DFT results

According to DFT-r2SCAN, hexagonal MgTa2B6 (space group P6/mmm, no. 191) has a mean Bader effective charge Q_B of Mg of 1.70 e, a mean Bader effective charge Q_B of Ta of 1.55 e and a mean Bader effective charge Q_B of B of -0.80 e.
According to r²SCAN+rVV10, NbTe4Br (space group C2/c) has a mean Bader effective charge Q_B of Nb of 1.23 e, a mean Bader effective charge Q_B of Te of -0.18 e and a mean Bader effective charge Q_B of Br of -0.53 e.